Computed values

Calculations on Rh3Ca2As (R-3m, #166) with r2SCAN+D3(BJ) yield an electronic DOS in a window of about ±0.2 eV centered on the Fermi energy of 0.473 states/eV per atom.

Calculations on Nb5Zn (Cmmm) with HSE06 hybrid DFT yield an electronic DOS in a window of about ±0.2 eV centered on the Fermi energy of 0.835 states/eV per atom.

With rev-vdW-DF2, we obtain for Cu3Mg2As (R-3m, #166) an electronic DOS in a window of about ±0.2 eV centered on the Fermi energy of 0.272 states/eV per atom.

With revTPSS, we obtain for TaTi2Si2 (P4/mbm, #127) an electronic DOS in a window of about ±0.2 eV centered on the Fermi energy of 0.426 states/eV per atom.

With r2SCAN meta-GGA, we obtain for TaMo3Ni2 (Fmm2) an electronic DOS in a window of about ±0.2 eV centered on the Fermi energy of 0.892 states/eV per atom.

With DFT-LDA, we obtain for GaCuHf4 (I422, #97) (in the Ta4CuGa lattice) an electronic DOS in a window of about ±0.2 eV centered on the Fermi energy of 1.050 states/eV per atom.

Calculations on V2TiCN2 (P3m1, #156) with BEEF-vdW (remark: doubtful: the cells may be in different spin or electronic states, so their differences needn't come from the stated change) yield an electronic DOS in a window of about ±0.2 eV centered on the Fermi energy of 0.635 states/eV per atom.

With TM, we obtain for Ni3NbSi4 (R3, #146) an electronic DOS in a window of about ±0.2 eV centered on the Fermi energy of 0.497 states/eV per atom.

With AM05, we obtain for NbPt (Pmma) (+1.8% shear strain between [010] and [001]) an electronic DOS in a window of about ±0.2 eV centered on the Fermi energy of 0.862 states/eV per atom and an average electron speed at the Fermi level of 3.988 10⁵ m/s.

With DFT-LDA, we obtain for Ag2RhTi (I4/mmm, #139) an electronic DOS in a window of about ±0.2 eV centered on the Fermi energy of 0.413 states/eV per atom and an average electron speed at the Fermi level of 4.121 10⁵ m/s.

With r2SCAN+SOC, we obtain for In2Ni3Se2 (R-3m, #166) (at a pressure of 8 GPa) an electronic DOS in a window of about ±0.2 eV centered on the Fermi energy of 0.470 states/eV per atom.

Calculations on NbHfZrN3 (P3m1, #156) with HSE12s yield an electronic DOS in a window of about ±0.2 eV centered on the Fermi energy of 0.275 states/eV per atom.

With AM05, we obtain for InAl4P3Bi2 (R3m, #160) (in the InAl4P3Sb2 lattice) an electronic DOS in a window of about ±0.2 eV centered on the Fermi energy of 0.066 states/eV per atom.

Calculations on Cu5AgPt2 (P4/mmm, #123) with HISS+SOC yield an electronic DOS in a window of about ±0.2 eV centered on the Fermi energy of 0.230 states/eV per atom.

With AM05, we obtain for LaScPt2Zn (I-4m2) an electronic DOS in a window of about ±0.2 eV centered on the Fermi energy of 0.705 states/eV per atom.

Calculations on YTiPt4Al2 (P-6m2) with v2-sregTM yield an electronic DOS in a window of about ±0.2 eV centered on the Fermi energy of 0.654 states/eV per atom.

Calculations on Sn3Ge2C (I-4m2, #119) (uniaxially strained by -2% along [001]) with optB88-vdW yield an electronic DOS in a window of about ±0.2 eV centered on the Fermi energy of 0.119 states/eV per atom.

Calculations on PbCdSnTe3 (Imm2) with r2SCAN meta-GGA yield an electronic DOS in a window of about ±0.2 eV centered on the Fermi energy of 0.104 states/eV per atom.

Calculations on ordered Pd2In0.5Ga0.5Al2 (C2/m, #12) (uniaxially strained by -1% along [001]) with SOGGA yield an electronic DOS in a window of about ±0.2 eV centered on the Fermi energy of 0.252 states/eV per atom, an E_strained − E_unstrained of 0.813 meV/atom and an applied uniaxial stress (σ > 0 for tension) of -1.568 GPa.

Calculations on WTa2SiC4 (P3m1, #156) with DFT (PBEsol) yield an electronic DOS in a window of about ±0.2 eV centered on the Fermi energy of 0.487 states/eV per atom, an isotropic shear modulus μ (Hill approximation) of 64.37 GPa, an isotropic Young's modulus in the Voigt–Reuss–Hill (VRH) scheme of 176.4 GPa, a stiffness matrix element C11 of 317.8 GPa, a stiffness matrix element C12 of 158.1 GPa and a stiffness matrix element C13 of 176.2 GPa.

With DFT (PBEsol), we obtain for InIrHfMg (F-43m, #216) an electronic DOS in a window of about ±0.2 eV centered on the Fermi energy of 0.431 states/eV per atom, an average electron speed at the Fermi level of 3.957 10⁵ m/s, an isotropic shear modulus μ (Hill approximation) of 34.01 GPa, an isotropic Young's modulus in the Voigt–Reuss–Hill (VRH) scheme of 94.14 GPa, a stiffness matrix element C11 of 151.7 GPa and a stiffness matrix element C12 of 126.8 GPa.

With HSE06 hybrid DFT, we obtain for CSi3 (Cmcm, #63) an electronic DOS in a window of about ±0.2 eV centered on the Fermi energy of 0.037 states/eV per atom.

With HSE06 hybrid DFT, we obtain for Zn3IrTi4 (P4/mmm, #123) an electronic DOS in a window of about ±0.2 eV centered on the Fermi energy of 0.484 states/eV per atom, an isotropic shear modulus μ (Hill approximation) of 53.44 GPa, an isotropic Young's modulus in the Voigt–Reuss–Hill (VRH) scheme of 143.4 GPa, a stiffness matrix element C11 of 275.8 GPa, a stiffness matrix element C12 of 51.62 GPa and a stiffness matrix element C13 of 130.1 GPa.

With r2SCAN meta-GGA, we obtain for Sc2N (I4_1/amd, #141) an electronic DOS in a window of about ±0.2 eV centered on the Fermi energy of 0.935 states/eV per atom, an intraband plasma frequency ω_p (isotropic average) of 2.461 eV, a free-carrier plasma energy in the ab plane of 2.242 eV, a free-carrier plasma energy in the c direction of 2.849 eV, an orientationally averaged ρλ figure of merit of 18.55 10⁻¹⁶ Ω m² and a resistivity–mean free path product in the basal plane of 19.52 10⁻¹⁶ Ω m².